Simulation summary

With r2SCAN meta-GGA, we obtain for an O atom (bonded to 2 Ga and 1 Zn at 1.83 to 1.91 Å) in low-density a-InGaZnO4 (ρ = 4.75 g/cm³) (defect-free, quenched sample 7) (remark: such values missed their lab check; a learned potential made the glass) a quadrupole coupling C_Q of ¹⁷O of 4.80 MHz and a field-gradient asymmetry η of 0.27. With HSE06 on r2SCAN geometries, we obtain for an O atom (bonded to 1 In and 3 Zn; 3.93 Å from the defect) at interstitial H (charge -1; as H on metal; nearest metals Zn at 1.6 Å, Zn at 2.0 Å, Zn at 2.5 Å, Zn at 2.7 Å and Zn at 3.1 Å) in amorphous oxide with a metal composition of In:Ga:Zn = 1:1:4 (remark: such values missed their lab check; a learned potential made the glass; usually not the lowest form at this charge) a quadrupole coupling C_Q of ¹⁷O of 2.29 MHz. With r2SCAN meta-GGA, we obtain for an O atom (bonded to 2 Ga and 1 Zn; to 3 Ga and 1 Zn without the defect; 2.08 Å from the defect) at an O vacancy holding two H (charge +2; as one H on metal and a hydroxyl; the missing O was bonded to 3 Ga; nearest metals Ga at 1.8 Å, Ga at 1.9 Å, Ga at 2.2 Å, Ga at 3.4 Å and Ga at 3.7 Å) in amorphous oxide of Ga and Zn in the atomic ratio 5:1 (remark: such values missed their lab check; a learned potential made the glass) a quadrupole coupling C_Q of ¹⁷O of 6.20 MHz and a field-gradient asymmetry η of 0.54. With LAK on r2SCAN geometries, we obtain for an O atom (bonded to 2 In and 1 Zn; to 2 In and 2 Zn without the defect; 2.16 Å from the defect) at an O vacancy (charge +2; the missing O was bonded to 3 In; nearest metals In at 1.9 Å, In at 2.1 Å, In at 2.6 Å, Zn at 2.9 Å and Zn at 3.3 Å) in amorphous In-Zn oxide (In:Zn = 1:1) (remark: such values missed their lab check; a learned potential made the glass) a quadrupole coupling C_Q of ¹⁷O of 5.29 MHz. Calculations on an O atom (bonded to 2 In and 2 Ga; 2.82 Å from the defect) at an O vacancy (charge 0; the missing O was bonded to 1 In and 2 Ga; nearest metals Ga at 1.6 Å, In at 1.6 Å, Ga at 2.7 Å, Ga at 3.0 Å and In at 3.2 Å) in amorphous oxide of In and Ga in the atomic ratio 1:1 with r2SCAN meta-GGA (remark: such values missed their lab check; a learned potential made the glass) yield a quadrupole coupling C_Q of ¹⁷O of -2.50 MHz and a field-gradient asymmetry η of 0.58. Calculations on an O atom (bonded to 4 In; to 3 In and 1 Zn without the defect; 3.71 Å from the defect) at an O vacancy holding one H (charge +1; as H on metal; the missing O was bonded to 2 In and 2 Ga; nearest metals Ga at 1.8 Å, Ga at 2.1 Å, In at 2.5 Å, In at 2.5 Å and Zn at 3.2 Å) in amorphous oxide with a metal composition of In:Ga:Zn = 4:2:3 with HSE06 on r2SCAN geometries (remark: such values missed their lab check; a learned potential made the glass) yield a quadrupole coupling C_Q of ¹⁷O of -2.65 MHz. With LAK on r2SCAN geometries, we obtain for an O atom (bonded to 2 In, 1 Ga and 1 Zn; 3.93 Å from the defect) at interstitial H (charge +1; as a hydroxyl; nearest metals Ga at 2.5 Å, Ga at 2.5 Å, In at 2.6 Å, Ga at 2.7 Å and In at 3.1 Å) in amorphous oxide with a metal composition of In:Ga:Zn = 2:2:1 (remark: such values missed their lab check; a learned potential made the glass; the sign means little, as η is near 1) a quadrupole coupling C_Q of ¹⁷O of 3.06 MHz. Calculations on an O atom (bonded to 2 Ga and 1 Zn; 3.30 Å from the defect) at interstitial H (charge +1; as a hydroxyl; nearest metals Ga at 2.4 Å, Zn at 2.4 Å, Zn at 2.6 Å, Ga at 3.2 Å and Zn at 3.4 Å) in amorphous oxide with a metal composition of In:Ga:Zn = 1:3:6 with HSE06 on r2SCAN geometries (remark: such values missed their lab check; a learned potential made the glass) yield a quadrupole coupling C_Q of ¹⁷O of 5.58 MHz.